{"compound": "cubic ZrCoNiZn", "space_group": "#216", "system": "+1% uniaxial strain along [111]", "method": "PET-OMat-S (machine-learned potential)", "E(ε) − E(0) [meV/atom]": 0.752, "axial stress under uniaxial loading (tensile positive) [GPa]": 1.671}
{"compound": "tetragonal ZnSnP2 (zinc tin phosphide)", "space_group": "#115", "system": "+1.6% biaxial strain in the (001) plane", "method": "DFT-PBEsol", "E(ε) − E(0) [meV/atom]": 3.630, "mean in-plane stress (negative in compression) [GPa]": 1.668}
{"compound": "monoclinic HfSn2S4Se2", "space_group": "#8", "system": "-2.4% biaxial strain in the (001) plane", "method": "rVV10", "E(ε) − E(0) [meV/atom]": 11.65, "mean in-plane stress (negative in compression) [GPa]": -3.259}
{"compound": "trigonal ordered Cd0.5Hg0.5S", "space_group": "#156", "system": "+2.4% biaxial strain in the (0001) plane", "method": "Stillinger-Weber (force field)", "E(ε) − E(0) [meV/atom]": 10.90, "mean in-plane stress (negative in compression) [GPa]": 2.839}
{"compound": "wurtzite cadmium sulfide", "system": "-1% uniaxial strain along [0001]", "method": "PET-OMat-S (machine-learned potential)", "E(ε) − E(0) [meV/atom]": 0.523, "axial stress under uniaxial loading (tensile positive) [GPa]": -0.623}
{"compound": "Cu4SnGeS6", "space_group": "Cm", "system": "+3% biaxial strain in the (100) plane, other dimensions held", "method": "DFT-PBEsol", "E(ε) − E(0) [meV/atom]": 19.05, "mean in-plane stress (negative in compression) [GPa]": 5.063}
{"compound": "hexagonal BiSeBr (bismuth selenobromide)", "space_group": "#186", "system": "+0.75% biaxial strain in the (0001) plane", "method": "r²SCAN+D3(BJ)+SOC", "E(ε) − E(0) [meV/atom]": 0.693, "mean in-plane stress (negative in compression) [GPa]": 0.464}
{"compound": "cubic Au3Cu", "space_group": "#221", "system": "+2% biaxial strain in the (110) plane", "method": "EAM (force field)", "E(ε) − E(0) [meV/atom]": 7.155, "mean in-plane stress (negative in compression) [GPa]": 3.596}
{"compound": "monoclinic BiGaO3", "space_group": "#8", "system": "+1% biaxial strain in the (001) plane", "method": "MACE-MPA-0 (machine-learned potential)", "E(ε) − E(0) [meV/atom]": 1.563, "mean in-plane stress (negative in compression) [GPa]": 1.779}
{"compound": "chalcopyrite AgGaS2", "space_group": "I-42d", "system": "+2.4% uniaxial strain along [110], other dimensions held", "method": "DFT-PBEsol", "E(ε) − E(0) [meV/atom]": 4.210, "axial stress under uniaxial loading (tensile positive) [GPa]": 2.633}
{"compound": "CsCl-type CoGa", "system": "+2% uniaxial strain along [001], other dimensions held", "method": "DFT-PBEsol", "E(ε) − E(0) [meV/atom]": 3.199, "axial stress under uniaxial loading (tensile positive) [GPa]": 4.392}
{"compound": "orthorhombic CaMg2CdO4", "space_group": "#65", "system": "-3% biaxial strain in the (001) plane", "method": "PET-OMat-S (machine-learned potential)", "E(ε) − E(0) [meV/atom]": 18.02, "mean in-plane stress (negative in compression) [GPa]": -8.249}
{"compound": "monoclinic yttrium oxide", "system": "+1.12% shear strain between [100] and [010]", "method": "SOGGA", "E(ε) − E(0) [meV/atom]": 0.512, "τ [GPa]": 1.089}
{"compound": "tetragonal ordered Cs0.25K0.75H", "space_group": "#139", "system": "+2.4% biaxial strain in the (001) plane, other dimensions held", "method": "DFT (r2SCAN)", "E(ε) − E(0) [meV/atom]": 2.800, "mean in-plane stress (negative in compression) [GPa]": 0.685}
{"compound": "RbAg2RhF6", "space_group": "R-3", "system": "+0.8% biaxial strain in the (11-20) plane", "method": "DFT-PBEsol", "E(ε) − E(0) [meV/atom]": 0.266, "mean in-plane stress (negative in compression) [GPa]": 0.323}
{"compound": "rhombohedral CuF3 (copper(III) fluoride)", "space_group": "#167", "system": "+1.2% biaxial strain in the (10-10) plane", "method": "hybrid DFT (HSE06)", "remark": "doubtful", "E(ε) − E(0) [meV/atom]": -139.6, "mean in-plane stress (negative in compression) [GPa]": -1.650}
{"compound": "zinc-blende Si0.5Ge0.5", "system": "+1.2% uniaxial strain along [001]", "method": "PET-OMAD-S (machine-learned potential)", "E(ε) − E(0) [meV/atom]": 0.895, "axial stress under uniaxial loading (tensile positive) [GPa]": 1.110}
{"compound": "B1 lead sulfide", "system": "-1% biaxial strain in the (111) plane", "method": "DFT (r2SCAN)", "E(ε) − E(0) [meV/atom]": 1.417, "mean in-plane stress (negative in compression) [GPa]": -0.859}
{"compound": "Cu2TeBr6", "space_group": "R-3", "system": "+2.4% uniaxial strain along [1-100]", "method": "r²SCAN+D3(BJ)", "E(ε) − E(0) [meV/atom]": 1.467, "axial stress under uniaxial loading (tensile positive) [GPa]": 0.677}
{"compound": "K2NiF4-type barium orthostannate", "system": "-1.6% biaxial strain in the (001) plane", "method": "DFT-PBEsol", "E(ε) − E(0) [meV/atom]": 5.411, "mean in-plane stress (negative in compression) [GPa]": -3.465}
{"compound": "tetragonal Cs5AgCl4", "space_group": "#139", "system": "-1.6% uniaxial strain along [001]", "method": "PBEsol+D3(BJ)", "E(ε) − E(0) [meV/atom]": 1.446, "axial stress under uniaxial loading (tensile positive) [GPa]": -0.686}
{"compound": "monoclinic Mg4TaNbN6", "space_group": "#8", "system": "+2.4% biaxial strain in the (100) plane, other dimensions held", "method": "DFT-PBEsol", "E(ε) − E(0) [meV/atom]": 11.67, "mean in-plane stress (negative in compression) [GPa]": 5.709}
{"compound": "BeO", "space_group": "P42/mnm", "system": "+1% biaxial strain in the (110) plane", "method": "DFT (r2SCAN)", "E(ε) − E(0) [meV/atom]": 1.965, "mean in-plane stress (negative in compression) [GPa]": 4.804}
{"compound": "tetragonal LaAgOSe", "space_group": "#129", "system": "+1% uniaxial strain along [001]", "method": "MACE-MPA-0 (machine-learned potential)", "E(ε) − E(0) [meV/atom]": 0.354, "axial stress under uniaxial loading (tensile positive) [GPa]": 0.570}